## MnGeO$_2$ (space group Cmc2$_1$)
mBJ results
remark: doubtful
harmonic average of the effective mass of holes over crystal directions: 2.437 mₑ